gallium arsenide (GaAs), sodium interstitial defect (Na_i), defect charge +1, concentration 1e20 cm⁻³, carrier-phonon scattering not included / HSE06 (partly with r2SCAN force constants) + T-matrix and Boltzmann transport (remark: the same calculation in r2SCAN missed its lab check on dopants that give free carriers; the defect's scattering is probably a little low) / mean phonon-defect scattering rate from the force-constant change alone (0.5 THz): 0.0079 ns⁻¹ / mean phonon-defect scattering rate from the force-constant change alone (1 THz): 0.17 ns⁻¹ / mean phonon-defect scattering rate from the force-constant change alone (1.5 THz): 1.3 ns⁻¹ / mean phonon-defect scattering rate from the force-constant change alone (2 THz): 16 ns⁻¹ / mean phonon-defect scattering rate from the force-constant change alone (3 THz): 71 ns⁻¹ / mean phonon-defect scattering rate from the force-constant change alone (4 THz): 18 ns⁻¹